Simulation summary

With RS-DDH, we obtain for a substitutional H impurity at the O site (site 1 of 2) in NaBaBO₃ [C2/m, No. 12] (substitution level 1/24) a net spin moment of the cell of 1 μB and a largest spin moment on one atom of 0.142 μB.
Calculations on a substitutional Ga impurity at the In site in MgPd₃In₃ [R3̄m, No. 166] (substitution level 1/12) with DFT-r2SCAN yield a substitution energy of 0.1 eV.
Calculations on a (100) film of Ru4Ni3 (about 8 Å thick ({221} on the underlying cubic axes)) with DFT-r2SCAN yield a work function of 4.6 eV.
With HSE12s, we obtain for a B19 TiAu martensite(100) slab (film thickness 4.6 Å) (remark: doubtful: the cells may be in different spin or electronic states, so their differences needn't come from the stated change) a net moment of 1.0 μB per atom.